r²SCAN+rVV10 on rev-vdW-DF2 geometries run on pristine (100) facet of Cu, ordered monolayer of the thiol C12H23F3S (R-SH → RS* + ½ H2, R = 12,12,12-trifluorododecyl), 3.16 molecules per nm², 1 per cell (remark: not checked against measurements) finished: work function of the uncoated surface = 4.66 eV